Q: What does PET-OMAD-S (machine-learned potential) give for CaAl2Se4 (I422)?
A: The formation energy is -1.2 eV/atom.

Task: estimate the DFT (PBEsol) result for In5P2As2Sb (I-4m2).
Answer: formation energy -0.2 eV/atom

Task: estimate the rSCAN result for Ni2AgSn (Cmcm) (remark: doubtful: it includes the strain energy of another functional's geometry).
Answer: formation energy 0.0 eV/atom

Task: estimate the SCAN result for Cs2AlH5 (P4/mmm) (remark: doubtful: it includes the strain energy of another functional's geometry).
Answer: formation energy -0.3 eV/atom

Task: estimate the PET-OMAD-S (machine-learned potential) result for GePb2Si2C4Sn (P1).
Answer: formation energy 0.7 eV/atom

Task: estimate the DFT (PBEsol) result for In3Al4P6As (R3m).
Answer: formation energy -0.4 eV/atom

Task: estimate the optB88-vdW result for Sr2Mg2SiGe (P4mm).
Answer: formation energy -0.5 eV/atom

Q: What does hybrid DFT (HSE06) give for Zr2Pd (C2/m)?
A: The formation energy is -0.6 eV/atom.

Q: What does MACE-MPA-0 (machine-learned potential) give for NaBa2AgBr6 (R3)?
A: The formation energy is -1.8 eV/atom.

Task: estimate the DFT (r2SCAN) result for Rb4MgP2 (R-3m).
Answer: formation energy -0.4 eV/atom

Task: estimate the SevenNet-0 (machine-learned potential) result for LiCuGa2S4 (I-4).
Answer: formation energy -0.8 eV/atom

Task: estimate the DFT (r2SCAN) result for ordered Na1.75Li0.25Te (P-43m).
Answer: formation energy -1.1 eV/atom

Task: estimate the r2SCAN+SOC result for NbTa2W3 (Cmm2).
Answer: formation energy 0.0 eV/atom

Q: What does RPA@r2SCAN give for AlW3 (P4/mmm)?
A: The formation energy is 0.2 eV/atom.

Task: estimate the DFT (PBEsol) result for In3BAsSb3 (Pm).
Answer: formation energy 0.2 eV/atom

Q: What does DFT (r2SCAN) give for NaLiS (P4/nmm)?
A: The formation energy is -1.4 eV/atom.

Q: What does DFT (PBEsol) give for Mg2ZnCdTe4 (I-4)?
A: The formation energy is -0.6 eV/atom.

Task: estimate the DFT (r2SCAN) result for In3BP3As (Amm2).
Answer: formation energy -0.1 eV/atom

Q: What does DFT (PBEsol) give for MgAl2SeSTe2 (P1)?
A: The formation energy is -0.8 eV/atom.

Q: What does DFT (PBEsol) give for Ba2ZrGeO6 (Fm-3m)?
A: The formation energy is -2.9 eV/atom.

Q: What does DFT (r2SCAN) give for BaVNiAs2 (I-4m2)?
A: The formation energy is -0.9 eV/atom.

Q: What does r2SCAN+SOC give for La4N2Te3 (C2/c)?
A: The formation energy is -1.9 eV/atom.

Task: estimate the DFT (r2SCAN) result for VFe2Al (Fm-3m).
Answer: formation energy -0.3 eV/atom

Task: estimate the r2SCAN+D3(BJ)-ATM result for ordered Mg0.4Zn0.6O (I4/mmm).
Answer: formation energy -2.1 eV/atom

Task: estimate the hybrid DFT (HSE06) result for NbWMo2 (F-43m).
Answer: formation energy -0.1 eV/atom

Q: What does DFT (PBEsol) give for ordered Mg0.75Hg0.25Te (P-43m)?
A: The formation energy is -0.6 eV/atom.

Q: What does PET-OMAD-S+D3(BJ) (machine-learned potential) give for W2MoS3Se3 (Cm)?
A: The formation energy is -0.8 eV/atom.

Q: What does SevenNet-l3i5 (machine-learned potential) give for IrInO4 (I4_1md)?
A: The formation energy is -1.0 eV/atom.

Task: estimate the DFT (r2SCAN) result for KAg4NBr2 (R-3m).
Answer: formation energy -0.1 eV/atom

Task: estimate the r2SCAN+D4 result for AgSe2O5 (C2/c).
Answer: formation energy -0.7 eV/atom

Task: estimate the hybrid DFT (HSE06) result for Sc2NbSiO7 (Cm).
Answer: formation energy -3.1 eV/atom

Q: What does RPA@r2SCAN give for NaLaSn2O6 (R3) (remark: doubtful: it includes the strain energy of another functional's geometry)?
A: The formation energy is -2.4 eV/atom.